Relaxed structures from a DFT study of interstitial O near the interface of HfO2 on Si(001)

They can include metastable forms and reference structures, such as a clean host or a free molecule. Learned potentials proposed many of the starting structures, and made any amorphous part.

A periodic cell (H4Hf39O91Si104), relaxed in r2SCAN:
238
Lattice="10.8885 0 0 0 10.8885 0 -0.3885 -0.5417 31.6355" pbc="T T T"
O 1.439 9.465 0.205
Si 0.022 10.272 0.229
O 1.278 4.259 0.257
Si 7.65 8.394 0.407
Si 5.422 10.757 0.448
Si 2.504 3.212 0.596
Si 0.018 5.24 0.639
O 0.354 0.916 0.652
Si 5.908 5.006 0.721
Si 2.446 8.273 0.707
Si 7.522 3.215 0.757
Si 9.339 9.429 1.736
Si 1.337 1.562 1.81
Si 6.589 1.384 1.862
Si 6.719 6.827 1.909
Si 3.982 9.548 1.895
Si 9.367 4.081 1.952
Si 4.067 4.207 1.961
Si 1.171 6.801 1.97
Si 8.076 0.027 3.116
Si 2.575 0.051 3.177
Si 10.662 8.166 3.242
Si 5.258 2.701 3.298
Si 10.779 2.736 3.269
Si 2.633 5.518 3.288
Si 8.088 5.517 3.307
Si 5.325 8.173 3.25
Si 1.184 9.565 4.537
Si 6.716 9.569 4.539
Si 3.897 1.361 4.633
Si 9.394 1.355 4.57
Si 1.254 4.123 4.607
Si 6.665 4.105 4.59
Si 9.408 6.837 4.691
Si 3.949 6.868 4.651
Si 5.32 0.003 5.926
Si 10.731 0.005 5.946
Si 8.03 2.727 5.931
Si 2.545 8.219 5.944
Si 2.566 2.741 5.981
Si 5.301 5.457 5.967
Si 10.788 5.464 5.986
Si 8.016 8.214 5.967
Si 1.194 1.373 7.307
Si 6.662 1.369 7.307
Si 3.939 4.096 7.337
Si 9.397 4.086 7.292
Si 1.233 6.833 7.347
Si 6.661 6.835 7.306
Si 3.942 9.547 7.289
Si 9.381 9.545 7.336
Si 2.577 0.015 8.636
Si 8.037 5.463 8.629
Si 8.009 0.009 8.69
Si 5.301 2.721 8.681
Si 10.736 2.732 8.668
Si 2.582 5.455 8.706
Si 5.276 8.169 8.657
Si 10.733 8.175 8.693
Si 3.907 1.356 10.026
Si 9.382 1.381 10.029
Si 6.683 4.116 9.993
Si 9.374 6.788 10.041
Si 1.237 9.542 10.008
Si 6.621 9.521 10.034
Si 1.201 4.076 10.05
Si 3.958 6.81 10.055
Si -0.115 0.022 11.354
Si 5.24 -0.012 11.391
Si 2.557 2.704 11.411
Si 8.034 2.776 11.359
Si 5.323 5.424 11.392
Si 10.736 5.434 11.418
Si 7.958 8.114 11.375
Si 2.578 8.177 11.379
Si 6.594 1.45 12.634
Si 9.369 9.518 12.596
Si 3.953 4.058 12.738
Si 1.256 6.792 12.736
Si 1.206 1.349 12.808
Si 9.379 4.081 12.806
Si 6.637 6.75 12.822
Si 3.895 9.507 12.8
Si 7.996 0.064 13.815
Si 10.697 8.162 13.965
Si 5.28 2.709 14.141
Si 2.656 5.431 14.107
Si 2.55 -0.015 14.2
Si -0.12 2.744 14.182
Si 8.005 5.382 14.216
Si 5.224 8.099 14.152
Si 6.689 9.608 15.152
Si 9.243 1.336 15.311
Si 9.479 6.774 15.418
Si 1.129 9.43 15.434
Si 1.321 4.104 15.526
Si 3.969 1.313 15.571
Si 6.604 4.028 15.615
Si 3.929 6.739 15.652
Si 8.109 8.341 16.427
Si 10.326 10.604 16.549
Si 0.346 5.874 16.727
Si 1.987 7.631 16.669
Si 5.554 -0.013 16.752
Si 7.682 2.296 16.804
Si 2.913 2.964 16.898
Si 5.145 5.202 17.102
O 9.177 9.486 17.188
O 6.635 1.108 17.338
O 6.967 7.642 17.309
O 4.032 4.02 17.577
O 10.581 0.425 18.014
H 8.378 2.841 17.995
O 4.995 9.882 17.952
H 2.156 8.07 18.071
O -0.009 5.409 18.232
O 2.361 2.316 18.298
O 5.74 5.747 18.53
Hf 5.967 7.977 19.024
Hf 9.221 10.21 19.289
Hf 0.986 1.373 19.45
O 7.71 8.96 19.386
O 1.658 10.268 19.518
O 3.896 7.855 19.559
Hf 3.659 9.965 19.683
O 10.567 2.815 19.778
O 8.559 6.123 19.812
O 8.077 0.875 19.863
O 4.313 1.027 19.927
O 5.96 2.985 20.001
Hf 10.097 4.833 19.957
Hf 3.928 3.137 20.177
O 10.111 8.712 20.264
Hf 6.814 4.929 20.417
O 2.464 4.519 20.469
O 8.489 3.749 20.642
O 5.471 9.689 20.601
Hf 6.238 0.858 20.749
O 6.509 7.107 20.737
O 10.477 0.348 20.77
O 4.799 5.028 21.026
O 2.071 1.929 21.062
Hf 3.321 6.578 21.113
Hf 8.383 7.82 21.147
Hf 9.198 1.981 21.368
O 0.337 5.237 21.529
Hf 0.84 9.539 21.454
O 1.504 7.607 21.555
O 2.927 10.039 21.616
O 7.606 9.87 21.855
O 7.293 1.91 22.155
O 4.035 2.844 22.219
Hf 1.649 3.766 22.269
O 4.398 7.635 22.306
O 9.119 6.301 22.377
O 6.879 4.912 22.465
O 5.236 0.434 22.622
O -0.234 2.786 22.556
Hf 3.198 0.839 22.713
Hf 5.688 9.07 22.727
O 10.15 8.684 22.798
O 3.023 5.391 22.914
Hf 0.142 6.72 22.976
Hf 5.006 4.487 23.203
O 7.408 7.931 23.222
O 1.035 -0.316 23.267
O 9.209 0.744 23.369
O 2.026 2.207 23.668
Hf 8.61 9.729 23.68
O 0.849 4.991 24.037
Hf 7.813 5.968 23.98
Hf 0.198 1.431 24.083
Hf 6.775 1.46 24.065
O 1.616 7.681 24.324
O 6.01 3.228 24.371
O 6.666 10.324 24.411
O 3.285 -0.29 24.46
O 5.69 5.966 24.484
O 4.945 8.563 24.725
O 9.905 6.599 24.796
Hf 2.604 5.937 24.922
O 3.648 4.182 25.084
O 8.529 4.377 25.18
Hf 1.656 9.54 25.223
O 0.241 2.805 25.54
O 5.106 1.32 25.557
O 7.99 1.482 25.73
Hf 10.494 4.745 25.741
O 8.883 9.578 25.653
O 0.72 0.345 25.801
O 7.613 6.989 25.808
Hf 4.776 10.253 25.865
Hf 5.642 7.23 26.074
Hf 4.348 2.948 26.425
O 1.388 5.594 26.511
O 3.635 6.788 26.468
Hf 9.362 7.707 26.518
O 0.33 8.618 26.707
Hf 7.767 3.26 26.817
O 3.049 9.458 26.761
O 5.908 4.16 26.876
O 6.217 9.186 27
Hf 7.986 -0.167 27.256
O 9.748 3.33 27.343
Hf 0.454 1.78 27.372
O 2.478 2.646 27.361
O 9.87 5.94 27.476
O 4.469 0.317 27.915
O 9.799 0.43 27.85
O 7.076 1.679 27.971
Hf 2.285 6.601 28.077
O 6.1 6.717 28.095
O 8.788 8.824 28.118
O 1.4 0.155 28.582
Hf -0.068 9.622 28.565
O 7.806 4.305 28.717
O 3.643 5.26 28.684
O 4.717 2.934 28.754
Hf 3.131 9.878 28.779
Hf 5.832 4.873 28.863
Hf 10.046 4.584 29.007
O 1.68 8.394 28.956
O 6.944 -0.446 29.149
O 0.495 2.928 29.102
Hf 2.47 3.59 29.171
O 1.158 5.321 29.154
Hf 6.457 8.463 29.15
Hf 5.622 1.142 29.252
O 4.476 8.516 29.28
O 10.014 9.679 30.355
O 7.503 7.355 30.52
O 4.49 0.027 30.684
O 2.817 2.463 30.779
O 5.402 4.866 30.793
H 7.351 2.329 30.919
O 9.774 5.111 30.904
H 2.692 7.036 31.186
O 6.155 9.072 31.618

A periodic cell (H4Hf39O91Si104, charge -1, net moment 1 μB), relaxed in r2SCAN:
238
Lattice="10.8885 0 0 0 10.8885 0 -0.3885 -0.5417 31.6355" pbc="T T T"
O 6.649 9.634 0.007
O 1.064 8.884 0.148
O 1.179 3.999 0.344
Si 0.134 10.237 0.294
Si 2.503 3.051 0.427
Si 7.708 8.366 0.383
Si 5.558 10.773 0.547
Si 2.408 8.087 0.638
Si 5.88 4.913 0.702
Si 0.033 5.117 0.683
Si 1.913 0.797 0.772
Si 7.512 3.13 0.776
Si 4 9.432 1.783
Si 9.368 9.427 1.752
Si 4.028 4.034 1.916
Si 6.741 6.752 1.864
Si 6.671 1.334 1.997
Si 9.341 3.998 1.963
Si 1.231 6.642 2.007
Si 2.608 0.001 3.008
Si 5.314 8.073 3.197
Si 10.703 8.088 3.199
Si 8.103 10.822 3.2
Si 5.273 2.646 3.329
Si 10.7 2.648 3.297
Si 2.658 5.352 3.304
Si 8.081 5.458 3.309
Si 1.223 9.529 4.441
Si 6.687 9.466 4.532
Si 3.886 1.262 4.571
Si 9.401 1.267 4.63
Si 1.245 3.987 4.595
Si 6.668 4.057 4.607
Si 3.963 6.765 4.624
Si 9.431 6.777 4.662
Si 5.304 -0.073 5.901
Si 10.78 -0.082 5.934
Si 8.022 2.666 5.947
Si 2.557 8.162 5.883
Si 2.572 2.629 5.963
Si 5.308 5.399 5.983
Si 10.794 5.384 5.96
Si 8.021 8.135 5.951
Si 1.21 1.29 7.315
Si 6.645 1.297 7.295
Si 3.934 4.016 7.317
Si 9.404 4.024 7.288
Si 1.242 6.776 7.304
Si 6.675 6.771 7.311
Si 3.94 9.471 7.269
Si 9.393 9.475 7.312
Si 2.59 -0.062 8.637
Si 8.047 5.399 8.632
Si 5.285 8.113 8.648
Si 8.018 -0.052 8.668
Si 5.297 2.656 8.674
Si 10.746 2.669 8.658
Si 2.585 5.397 8.677
Si 10.74 8.107 8.671
Si 3.91 1.295 10.024
Si 9.383 1.327 10.017
Si 1.205 4.027 10.037
Si 6.682 4.056 9.984
Si 9.382 6.734 10.034
Si 3.96 6.752 10.037
Si 1.236 9.478 9.999
Si 6.627 9.471 10.024
Si -0.111 -0.03 11.343
Si 5.251 -0.059 11.39
Si 2.562 2.655 11.4
Si 8.038 2.725 11.351
Si 5.326 5.374 11.381
Si 10.743 5.386 11.413
Si 2.583 8.124 11.368
Si 7.966 8.067 11.366
Si 6.599 1.409 12.634
Si 9.371 9.476 12.592
Si 3.953 4.014 12.729
Si 1.256 6.753 12.73
Si 1.208 1.304 12.799
Si 9.379 4.038 12.798
Si 6.639 6.709 12.81
Si 3.896 9.462 12.793
Si 8.001 0.025 13.814
Si 10.703 8.132 13.966
Si 5.285 2.677 14.139
Si 2.657 5.396 14.094
Si 5.23 8.063 14.145
Si 2.553 -0.054 14.199
Si -0.115 2.705 14.171
Si 8.008 5.35 14.209
Si 6.689 9.577 15.153
Si 9.252 1.301 15.306
Si 9.475 6.752 15.413
Si 1.125 9.404 15.447
Si 1.316 4.079 15.508
Si 3.97 1.287 15.566
Si 6.602 4.01 15.614
Si 3.926 6.706 15.638
Si 8.108 8.319 16.438
Si 10.318 10.578 16.573
Si 0.338 5.847 16.719
Si 1.987 7.596 16.667
Si 5.561 -0.03 16.751
Si 7.694 2.28 16.789
Si 2.904 2.945 16.88
Si 5.136 5.187 17.105
O 9.168 9.465 17.199
O 6.65 1.091 17.32
O 6.957 7.608 17.297
O 4.023 3.998 17.558
O 10.551 0.416 18.029
H 8.393 2.823 17.978
O 5.007 9.878 17.958
H 2.174 8.017 18.072
O -0.032 5.398 18.221
O 2.305 2.315 18.257
O 5.702 5.749 18.534
Hf 5.957 7.981 19.012
Hf 9.176 10.249 19.323
O 7.682 8.973 19.356
Hf 0.963 1.41 19.459
O 1.668 10.314 19.527
O 3.905 7.914 19.571
Hf 3.676 10.025 19.713
O 10.53 2.844 19.767
O 8.531 6.137 19.804
O 8.037 0.933 19.885
O 4.314 1.089 19.894
O 5.952 3.033 20.042
Hf 10.071 4.861 19.966
Hf 3.91 3.191 20.213
O 10.091 8.752 20.272
O 2.458 4.58 20.46
Hf 6.808 4.959 20.469
O 5.483 9.769 20.64
O 8.476 3.783 20.693
O 6.491 7.129 20.737
O 10.455 0.387 20.766
Hf 6.209 0.94 20.786
O 2.059 1.992 21.053
O 4.789 5.082 21.06
Hf 3.331 6.659 21.141
Hf 8.354 7.871 21.154
Hf 9.182 2.01 21.402
O 0.322 5.309 21.515
Hf 0.848 9.598 21.457
O 1.513 7.663 21.55
O 2.941 10.082 21.628
O 7.695 9.88 21.805
O 7.275 1.943 22.227
O 4.012 2.9 22.228
Hf 1.632 3.843 22.265
O 4.402 7.712 22.346
O 9.103 6.363 22.379
O -0.244 2.868 22.535
O 6.861 4.911 22.525
O 5.187 0.483 22.662
Hf 3.14 0.872 22.773
O 10.21 8.754 22.815
Hf 5.696 9.158 22.772
O 2.996 5.474 22.909
Hf 0.131 6.793 22.974
O 1.078 -0.165 23.199
Hf 4.952 4.563 23.232
O 7.405 7.988 23.221
O 9.26 0.799 23.34
O 2.017 2.319 23.677
Hf 8.651 9.801 23.673
O 0.831 5.079 24.037
Hf 7.802 6.04 23.997
Hf 0.194 1.528 24.081
Hf 6.722 1.486 24.136
O 1.596 7.779 24.318
O 6.77 10.376 24.305
O 5.784 3.205 24.456
O 5.683 6.054 24.479
O 3.233 -0.164 24.561
O 9.886 6.689 24.803
O 4.951 8.717 24.781
Hf 2.579 6.049 24.929
O 3.618 4.32 25.072
O 8.517 4.446 25.183
Hf 1.606 9.598 25.305
O 0.223 2.904 25.532
O 7.994 1.58 25.719
Hf 10.488 4.843 25.749
O 8.881 9.645 25.663
O 0.633 0.413 25.772
O 5.173 1.278 25.764
O 7.601 7.059 25.825
Hf 5.637 7.325 26.08
Hf 4.58 10.282 26.089
Hf 4.43 3.06 26.345
O 1.371 5.73 26.516
O 3.634 6.894 26.454
Hf 9.339 7.791 26.552
O 5.963 4.311 26.843
O 0.31 8.666 26.758
O 2.905 9.475 26.824
Hf 7.798 3.355 26.864
O 6.173 9.265 27.042
Hf 7.969 -0.075 27.256
O 2.501 2.75 27.259
Hf 0.474 1.857 27.36
O 9.769 3.435 27.362
O 9.848 6.024 27.484
O 9.767 0.546 27.847
O 7.093 1.777 27.974
O 4.322 0.318 28.141
Hf 2.279 6.796 28.069
O 6.058 6.842 28.114
O 8.807 8.933 28.154
O 1.358 0.271 28.502
O 4.723 3.055 28.622
Hf -0.105 9.743 28.598
O 7.807 4.403 28.735
O 3.656 5.44 28.675
Hf 5.835 4.974 28.845
Hf 2.525 3.734 29.036
Hf 10.098 4.678 29.018
O 1.619 8.511 29.049
O 6.94 -0.352 29.119
O 0.554 3.045 29.07
O 1.169 5.462 29.123
Hf 6.385 8.574 29.194
Hf 5.618 1.246 29.254
Hf 2.989 10.049 29.291
O 4.433 8.658 29.433
O 10.106 9.986 30.44
O 7.498 7.364 30.477
O 2.895 2.64 30.642
O 5.404 4.787 30.776
O 4.851 0.279 30.876
H 7.378 2.21 30.957
O 9.831 5.059 30.95
H 2.691 6.871 31.128
O 2.374 -0.455 31.168

A periodic cell (H4Hf39O91Si104, charge -1, net moment 1 μB), relaxed in r2SCAN:
238
Lattice="10.8885 0 0 0 10.8885 0 -0.3885 -0.5417 31.6355" pbc="T T T"
O 6.625 9.691 0.121
O 1.259 4.202 0.314
Si 7.708 8.461 0.434
Si 2.492 3.143 0.577
Si 0.026 5.229 0.649
Si 5.549 10.858 0.599
Si 5.939 4.993 0.737
Si 2.405 8.333 0.688
Si 7.558 3.206 0.824
O 0.647 0.314 0.93
Si 1.422 1.433 1.866
Si 6.765 6.845 1.915
Si 9.297 9.471 1.869
Si 3.989 9.589 1.891
Si 6.67 1.428 2.04
Si 9.389 4.088 1.993
Si 4.068 4.175 1.956
Si 1.183 6.832 1.951
Si 10.8 2.677 3.238
Si 5.337 8.193 3.24
Si 8.092 0.022 3.261
Si 2.703 0.083 3.301
Si 2.639 5.519 3.268
Si 8.123 5.543 3.338
Si 10.713 8.214 3.252
Si 5.288 2.755 3.375
Si 9.442 1.361 4.636
Si 1.275 4.094 4.581
Si 6.704 4.148 4.641
Si 3.972 6.866 4.639
Si 1.24 9.589 4.573
Si 6.7 9.557 4.603
Si 3.983 1.395 4.739
Si 9.456 6.867 4.703
Si 5.358 0.002 6.012
Si 10.779 0.011 5.993
Si 8.062 2.741 5.967
Si 2.586 2.76 6.014
Si -0.072 5.45 5.977
Si 5.32 5.486 5.995
Si 2.58 8.213 5.961
Si 8.044 8.215 5.993
Si 1.227 1.385 7.346
Si 9.427 4.099 7.316
Si 1.259 6.822 7.349
Si 6.686 6.849 7.337
Si 3.954 9.545 7.33
Si 6.707 1.378 7.354
Si 3.962 4.114 7.361
Si 9.406 9.55 7.36
Si 2.595 0.018 8.669
Si 8.046 0.012 8.727
Si 5.322 2.728 8.701
Si 10.758 2.742 8.693
Si 2.604 5.463 8.729
Si 8.057 5.468 8.651
Si 5.301 8.178 8.689
Si 10.755 8.166 8.7
Si 3.929 1.361 10.047
Si 6.702 4.121 10.01
Si 1.249 9.54 10.022
Si 9.41 1.389 10.056
Si 1.223 4.083 10.072
Si 3.978 6.816 10.076
Si 9.393 6.792 10.057
Si 6.643 9.53 10.06
Si -0.096 0.02 11.372
Si 5.257 -0.007 11.412
Si 2.575 2.705 11.428
Si 8.049 2.779 11.373
Si -0.138 5.438 11.434
Si 5.34 5.425 11.407
Si 7.976 8.115 11.393
Si 2.591 8.181 11.392
Si 6.607 1.457 12.647
Si 9.383 9.522 12.611
Si 1.267 6.798 12.746
Si 1.222 1.348 12.821
Si 3.968 4.061 12.75
Si 9.39 4.083 12.817
Si 6.65 6.751 12.835
Si 3.905 9.51 12.812
Si 8.005 0.067 13.821
Si 10.707 8.165 13.977
Si 2.664 5.436 14.111
Si 2.559 -0.017 14.214
Si -0.111 2.742 14.187
Si 5.291 2.711 14.152
Si 8.013 5.38 14.226
Si 5.23 8.098 14.158
Si 6.696 9.608 15.149
Si 9.25 1.336 15.315
Si 9.485 6.774 15.421
Si 1.135 9.43 15.449
Si 1.325 4.107 15.52
Si 3.979 1.314 15.573
Si 6.612 4.029 15.626
Si 3.932 6.739 15.657
Si 8.101 8.331 16.426
Si 10.317 10.593 16.55
Si 5.561 -0.016 16.747
Si 0.347 5.871 16.726
Si 1.989 7.626 16.677
Si 7.69 2.294 16.809
Si 2.908 2.962 16.887
Si 5.14 5.198 17.102
O 9.169 9.476 17.181
O 6.644 1.103 17.333
O 6.947 7.619 17.281
O 4.026 4.015 17.568
O 4.999 9.868 17.931
O 10.552 0.42 18.01
H 8.383 2.834 18.003
H 2.156 8.059 18.08
O -0.021 5.402 18.224
O 2.333 2.316 18.271
O 5.725 5.742 18.53
Hf 5.96 7.964 19.012
Hf 9.193 10.209 19.289
Hf 0.963 1.378 19.433
O 7.699 8.938 19.35
O 3.896 7.857 19.54
O 1.652 10.274 19.486
O 10.533 2.812 19.741
Hf 3.657 9.969 19.664
O 8.522 6.104 19.776
O 8.039 0.873 19.858
O 4.298 1.032 19.878
Hf 10.063 4.826 19.943
O 5.945 2.984 19.989
Hf 3.906 3.139 20.167
O 10.096 8.706 20.243
O 2.45 4.522 20.44
Hf 6.798 4.92 20.423
O 8.464 3.738 20.646
O 5.474 9.703 20.582
O 10.456 0.347 20.74
Hf 6.2 0.879 20.744
O 6.492 7.101 20.735
O 2.053 1.935 21.032
O 4.781 5.027 21.019
Hf 3.317 6.592 21.105
Hf 8.363 7.824 21.137
Hf 9.168 1.967 21.362
Hf 0.84 9.537 21.416
O 0.319 5.252 21.49
O 1.499 7.603 21.525
O 2.934 10.019 21.579
O 7.643 9.821 21.81
O 7.264 1.897 22.174
O 4.026 2.829 22.191
Hf 1.622 3.776 22.236
O 9.095 6.294 22.344
O 4.384 7.647 22.304
O -0.26 2.808 22.507
O 6.854 4.862 22.475
O 5.197 0.417 22.609
Hf 3.15 0.815 22.711
Hf 5.689 9.078 22.729
O 10.173 8.688 22.786
O 2.999 5.394 22.881
Hf 0.12 6.726 22.949
O 1.069 -0.254 23.161
Hf 4.961 4.478 23.197
O 7.404 7.921 23.219
O 9.226 0.731 23.309
O 2.01 2.235 23.633
Hf 8.618 9.732 23.665
Hf 0.184 1.441 24.028
O 0.821 4.994 23.995
Hf 7.787 5.958 23.96
Hf 6.72 1.435 24.082
O 1.599 7.684 24.285
O 6.707 10.31 24.324
O 5.869 3.179 24.415
O 3.248 -0.264 24.47
O 5.664 5.97 24.451
O 4.941 8.589 24.733
O 9.87 6.592 24.768
Hf 2.573 5.941 24.886
O 3.607 4.197 25.042
O 8.499 4.356 25.136
Hf 1.623 9.522 25.231
O 0.227 2.8 25.495
O 5.119 1.251 25.648
O 8.845 9.544 25.642
O 0.586 0.301 25.699
O 7.98 1.485 25.686
Hf 10.465 4.726 25.708
O 7.58 6.937 25.811
Hf 4.651 10.217 25.962
Hf 5.617 7.225 26.063
Hf 4.369 2.966 26.365
O 3.622 6.757 26.438
O 1.356 5.577 26.46
Hf 9.318 7.674 26.505
O 0.293 8.565 26.654
O 2.968 9.422 26.733
Hf 7.753 3.269 26.812
O 5.903 4.203 26.847
O 6.19 9.173 26.99
Hf 7.955 -0.155 27.222
Hf 0.442 1.741 27.32
O 2.476 2.643 27.29
O 9.731 3.329 27.305
O 9.851 5.916 27.454
O 9.739 0.436 27.861
O 7.07 1.691 27.927
O 4.385 0.25 28.023
Hf 2.256 6.56 28.026
O 6.049 6.734 28.107
O 8.805 8.817 28.123
O 1.34 0.125 28.302
Hf -0.098 9.592 28.469
O 4.702 2.938 28.69
O 7.788 4.303 28.7
O 3.633 5.258 28.692
O 1.69 8.315 28.848
Hf 5.803 4.871 28.853
Hf 10.047 4.549 28.988
Hf 3.022 9.88 28.993
O 6.968 -0.436 29.099
O 0.486 2.88 29.06
Hf 2.47 3.557 29.114
O 1.142 5.27 29.113
Hf 6.443 8.486 29.144
Hf 5.617 1.143 29.236
O 4.52 8.63 29.422
O -0.329 9.389 30.41
O 7.514 7.432 30.541
O 2.801 2.485 30.75
O 5.446 4.818 30.798
O 2.201 10.303 30.771
O 4.845 0.31 30.901
O 9.785 5.05 30.897
H 7.412 2.275 31.01
H 2.743 7.081 31.231
Si 0.886 9.63 31.443

A periodic cell (H4Hf39O91Si104, charge -2), relaxed in r2SCAN:
238
Lattice="10.8885 0 0 0 10.8885 0 -0.3885 -0.5417 31.6355" pbc="T T T"
O 6.607 9.642 -0.001
O 1.261 4.146 0.289
O 1.19 9.05 0.276
Si 7.8 8.486 0.437
Si 2.499 3.087 0.548
Si 5.529 10.792 0.549
Si 5.923 4.98 0.749
Si 0.043 5.172 0.675
Si 2.459 8.114 0.723
Si 7.503 3.151 0.793
Si 1.339 1.309 1.679
Si 9.483 9.664 1.657
Si 3.999 9.496 1.841
Si 9.362 4.007 1.946
Si 4.063 4.115 1.934
Si 6.805 6.825 1.871
Si 6.656 1.344 2.006
Si 1.184 6.707 2.039
Si 10.755 2.534 3.134
Si 2.624 -0.009 3.174
Si 5.334 8.106 3.213
Si 10.633 8.197 3.154
Si 8.08 10.773 3.18
Si 5.264 2.668 3.334
Si 2.628 5.384 3.307
Si 8.108 5.473 3.302
Si 1.22 3.949 4.538
Si 1.198 9.5 4.503
Si 3.918 1.293 4.649
Si 9.391 1.259 4.567
Si 6.683 4.072 4.599
Si 3.961 6.786 4.618
Si 9.452 6.815 4.642
Si 6.675 9.494 4.569
Si 10.757 -0.06 5.934
Si 8.048 2.667 5.917
Si 10.789 5.369 5.916
Si 8.023 8.139 5.949
Si 2.556 8.151 5.911
Si 5.309 -0.069 5.954
Si 2.556 2.656 5.974
Si 5.31 5.411 5.97
Si 1.196 1.303 7.316
Si 6.672 1.312 7.297
Si 3.933 4.036 7.315
Si 9.403 4.034 7.275
Si 1.237 6.746 7.294
Si 6.672 6.783 7.308
Si 3.923 9.481 7.295
Si 9.386 9.484 7.313
Si 2.571 -0.049 8.647
Si 8.043 5.406 8.623
Si 8.023 -0.046 8.678
Si 5.303 2.667 8.662
Si 10.739 2.682 8.658
Si 2.585 5.4 8.687
Si 5.282 8.121 8.653
Si 10.739 8.102 8.655
Si 3.911 1.305 10.016
Si 9.385 1.334 10.021
Si 1.204 4.03 10.04
Si 6.68 4.065 9.981
Si 9.379 6.739 10.026
Si 3.957 6.76 10.041
Si 1.225 9.477 9.997
Si 6.625 9.479 10.027
Si -0.116 -0.029 11.345
Si 8.035 2.732 11.349
Si 5.247 -0.05 11.387
Si 2.563 2.66 11.399
Si 5.324 5.38 11.381
Si 10.74 5.394 11.409
Si 2.579 8.133 11.369
Si 7.966 8.072 11.364
Si 6.595 1.416 12.632
Si 9.366 9.481 12.594
Si 3.951 4.021 12.729
Si 1.253 6.76 12.729
Si 1.209 1.307 12.795
Si 9.377 4.045 12.795
Si 6.638 6.715 12.809
Si 3.894 9.471 12.791
Si 7.996 0.032 13.811
Si 10.7 8.137 13.966
Si 5.284 2.685 14.137
Si 2.655 5.404 14.093
Si 5.229 8.07 14.142
Si 2.553 -0.047 14.198
Si -0.116 2.71 14.165
Si 8.007 5.356 14.209
Si 6.688 9.582 15.15
Si 9.249 1.308 15.3
Si 9.473 6.757 15.414
Si 1.125 9.409 15.444
Si 1.314 4.085 15.506
Si 3.97 1.294 15.563
Si 6.601 4.015 15.614
Si 3.925 6.713 15.638
Si 8.107 8.325 16.436
Si 10.319 10.585 16.564
Si 5.559 -0.024 16.745
Si 0.337 5.853 16.72
Si 1.986 7.603 16.665
Si 7.693 2.284 16.786
Si 2.904 2.952 16.874
Si 5.135 5.193 17.105
O 9.17 9.47 17.196
O 6.649 1.095 17.319
O 6.959 7.62 17.305
O 4.021 4.006 17.557
O 5.004 9.88 17.948
O 10.554 0.423 18.02
H 8.393 2.824 17.977
H 2.169 8.024 18.071
O 2.304 2.316 18.247
O -0.03 5.409 18.225
O 5.704 5.754 18.534
Hf 5.957 7.992 19.019
Hf 9.185 10.248 19.312
O 7.688 8.979 19.363
Hf 0.963 1.416 19.453
O 1.663 10.315 19.517
O 3.901 7.909 19.566
Hf 3.672 10.023 19.699
O 10.529 2.849 19.751
O 8.534 6.143 19.81
O 8.041 0.923 19.878
O 4.316 1.087 19.888
O 5.955 3.033 20.033
Hf 10.073 4.866 19.968
Hf 3.916 3.192 20.218
O 10.088 8.754 20.279
O 2.461 4.584 20.462
Hf 6.807 4.963 20.464
O 5.482 9.758 20.619
O 8.475 3.785 20.684
O 6.493 7.133 20.739
O 10.456 0.39 20.755
Hf 6.21 0.926 20.779
O 2.065 1.999 21.041
O 4.791 5.082 21.057
Hf 3.328 6.655 21.141
Hf 8.352 7.875 21.164
Hf 9.178 2.009 21.392
Hf 0.85 9.599 21.448
O 0.324 5.316 21.515
O 1.511 7.664 21.55
O 2.948 10.074 21.61
O 7.665 9.882 21.824
O 7.274 1.941 22.214
O 4.026 2.897 22.228
Hf 1.634 3.848 22.267
O 4.403 7.705 22.34
O 9.106 6.371 22.385
O -0.247 2.873 22.515
O 6.865 4.926 22.516
O 5.191 0.477 22.639
Hf 3.143 0.868 22.759
O 10.207 8.766 22.831
Hf 5.69 9.153 22.778
O 3.003 5.468 22.914
Hf 0.134 6.796 22.983
O 1.091 -0.153 23.161
Hf 4.965 4.564 23.24
O 7.406 7.989 23.231
O 9.255 0.79 23.328
O 2.019 2.316 23.66
Hf 8.634 9.799 23.691
O 0.833 5.077 24.034
Hf 7.801 6.036 24.008
Hf 0.192 1.524 24.056
Hf 6.713 1.498 24.128
O 1.619 7.765 24.308
O 6.732 10.378 24.326
O 5.837 3.236 24.45
O 3.254 -0.188 24.521
O 5.689 6.046 24.495
O 9.888 6.683 24.809
O 4.957 8.672 24.78
Hf 2.588 6.034 24.94
O 3.62 4.294 25.076
O 8.513 4.442 25.18
Hf 1.619 9.587 25.292
O 0.233 2.9 25.509
O 0.619 0.4 25.713
O 5.135 1.304 25.706
O 7.98 1.568 25.709
O 8.835 9.626 25.674
Hf 10.482 4.831 25.753
O 7.607 7.041 25.841
Hf 4.627 10.279 26.041
Hf 5.647 7.309 26.118
Hf 4.404 3.049 26.384
O 1.371 5.709 26.516
O 3.646 6.846 26.481
Hf 9.35 7.781 26.562
O 0.3 8.682 26.672
O 2.951 9.468 26.788
Hf 7.784 3.338 26.862
O 5.942 4.285 26.869
O 6.186 9.246 27.043
Hf 7.96 -0.091 27.269
Hf 0.476 1.844 27.33
O 2.501 2.752 27.296
O 9.762 3.431 27.334
O 9.859 6.014 27.496
O 9.759 0.555 27.818
O 7.076 1.752 27.964
O 4.375 0.311 28.077
Hf 2.291 6.709 28.097
O 6.083 6.815 28.153
O 8.859 8.938 28.177
O 1.389 0.241 28.318
Hf -0.097 9.761 28.561
O 4.72 3.014 28.684
O 7.81 4.367 28.737
O 3.657 5.358 28.717
Hf 5.83 4.946 28.882
Hf 10.084 4.644 29.024
O 1.598 8.451 28.95
O 6.953 -0.378 29.136
O 0.522 2.988 29.067
Hf 2.503 3.653 29.128
O 1.171 5.388 29.142
Hf 3.006 9.993 29.133
Hf 5.617 1.214 29.274
Hf 6.381 8.552 29.255
O 4.415 8.593 29.394
O 10.449 10.218 30.437
O 7.557 7.441 30.523
O 2.828 2.5 30.713
O 4.769 0.221 30.837
O 5.429 4.816 30.807
O 2.182 -0.492 30.893
O 9.817 5.079 30.936
H 7.312 2.229 30.958
H 2.738 6.89 31.206
Si 0.712 10.108 31.563
